Simulation summary

formula	system	theory	HOMO eigenvalue at an interatomic distance of 1 Å [eV]	HOMO eigenvalue at an interatomic distance of 1.1 Å [eV]	HOMO eigenvalue at an interatomic distance of 1.2 Å [eV]	HOMO eigenvalue at an interatomic distance of 1.3 Å [eV]	HOMO eigenvalue at an interatomic distance of 1.4 Å [eV]	HOMO eigenvalue at an interatomic distance of 1.5 Å [eV]
an isolated pair of neutral Si and V atoms	lowest electronic state found	scalar-relativistic r²SCAN	-3.57	-3.64	-3.20	-3.43	-3.94	-4.16